DFT results

Crystal; Symmetry; Method; Result; experiment
In2C3N6; C2/m, No. 12; r²SCAN+rVV10; "modulus of rigidity (G) 24 GPa; E-modulus 64 GPa"; -
Bi6Na5Te12; R-3m, No. 166; r²SCAN+rVV10; formation energy from the elements -0.56 eV atom⁻¹; -
beta′-RuTa; -; r2SCAN; "modulus of rigidity (G) 81 GPa; E-modulus 220 GPa"; Young's modulus = 250 GPa (L1_0)
Cu2MgGeSe4; I-4; HSE06; calculated band-gap energy 1.27 eV; -
Pd2W; Immm, No. 71; r2SCAN; formation energy from the elements -0.04 eV atom⁻¹; -
CuAu5Tl3As4P2; P21/m; r2SCAN; net magnetization 0.00 Bohr magnetons per atom; -
AgLiF6; R-3, No. 148; r²SCAN+rVV10; "modulus of rigidity (G) 22 GPa; E-modulus 53 GPa"; -
GaScSrGeO6; P21/c, No. 14; r2SCAN; mean atomic volume 13.0 Å³ per atom; -
Nb2Sr3O7 (110); I4/mmm, No. 139; r2SCAN; work function Φ 2.55 eV; -
In5Th2Te2; I4/mmm, No. 139; r²SCAN+rVV10; net magnetization 0.00 Bohr magnetons per atom; -
PaNaO3; R3c, No. 161; r2SCAN; "modulus of rigidity (G) 55 GPa; E-modulus 139 GPa"; -
Pt8Ni3Co; P-3m1, No. 164; r2SCAN; "calculated density 17.55 g/cc; energy relative to competing phases 8 meV atom⁻¹; cohesive energy 5.47 eV atom⁻¹; N(E_F) 0.52 per eV per atom"; -